Crystal; Case; Method; Result
[Au(C₂H₃O₂)₂]⁻ anion in water; "linear, singlet, ligand bound by 2 carboxyl O; ligand, in any protonation state: acetate"; ωB97M-V/SMD//B3LYP-D4 with no outer waters; "intrinsic atomic orbital charge on Au 0.49 e; mean intrinsic atomic orbital charge per acetate ligand -0.74 e"
[Au(NH₂OH)(OH)](aq); "linear, singlet, ligand bound by 1 amine N, protonated at O on N; ligand, in any protonation state: hydroxylamine"; ωB97M-V/SMD//B3LYP-D4 with no outer waters; "intrinsic atomic orbital charge on Au 0.47 e; intrinsic atomic orbital charge on the NH2OH ligand 0.23 e; intrinsic atomic orbital charge on the hydroxide ligand -0.69 e; intrinsic atomic orbital charge on the most positive H 0.427 e"